DFT results

Crystal, Symmetry, Case, Theory, Ionization potential [eV]
(010)-oriented monoclinic ordered In0.25Al0.75P surface, "Cm, No. 8", 3.9-Å-thick slab, r2SCAN+D4, 6.09
(100)-oriented tetragonal ordered Ga0.4Al0.6As0.6Sb0.4 surface, "I-4m2, No. 119", 6.2-Å-thick slab, r²SCAN, 5.01
(010)-oriented monoclinic InAl2Sb3 surface, "Cc, No. 9", 20.0-Å-thick slab, r²SCAN, 4.95
(010)-oriented monoclinic MgCu2SiSe3Te surface, "Cm, No. 8", 12.2-Å-thick slab, optPBE-vdW, 5.55